Task: estimate the rVV10 result for AlZnScO4 [No. 160] (-1.2% axial strain in the [0001] direction).
Answer: energy difference ΔE with respect to the unstrained lattice 1.095 meV atom⁻¹ and uniaxial tensile stress (negative in compression) -2.571 GPa

Task: estimate the SG4 result for Mg5S4Te [No. 119] (+2% biaxial strain parallel to (001)).
Answer: energy difference ΔE with respect to the unstrained lattice 1.917 meV atom⁻¹ and average in-plane stress (tensile positive) 0.606 GPa

Task: estimate the DFT (r2SCAN) result for SrBiBS4 [C2/m] (+2.4% biaxial strain in the (100) plane, other dimensions held).
Answer: energy difference ΔE with respect to the unstrained lattice 6.432 meV atom⁻¹ and average in-plane stress (tensile positive) 1.656 GPa

Task: estimate the DFT-PBEsol result for Sc2CS [No. 160] (+2% equibiaxial strain in (0001), other strain components zero).
Answer: energy difference ΔE with respect to the unstrained lattice 11.17 meV atom⁻¹ and average in-plane stress (tensile positive) 6.103 GPa

Task: estimate the DFT (r2SCAN) result for BeHF [No. 24] (-1% biaxial strain parallel to (100)).
Answer: energy difference ΔE with respect to the unstrained lattice 0.463 meV atom⁻¹ and average in-plane stress (tensile positive) -0.727 GPa

Q: What does Vashishta (force field) give for coesite (silicon(IV) oxide) (-0.5% biaxial strain parallel to (010))?
A: The energy difference ΔE with respect to the unstrained lattice is 0.195 meV atom⁻¹ and the average in-plane stress (tensile positive) is -0.531 GPa.

Task: estimate the rigid-ion Morse (force field) result for ZrSr6O8 [No. 225] (+3% axial strain in the [111] direction).
Answer: energy difference ΔE with respect to the unstrained lattice 4.424 meV atom⁻¹ and uniaxial tensile stress (negative in compression) 2.718 GPa

Q: What does r2SCAN+rVV10 give for layered lithium cobalt dioxide [No. 166] (+3.6% strain along the [1-100] axis, no transverse cell relaxation)?
A: The energy difference ΔE with respect to the unstrained lattice is 12.38 meV atom⁻¹ and the uniaxial tensile stress (negative in compression) is 13.68 GPa.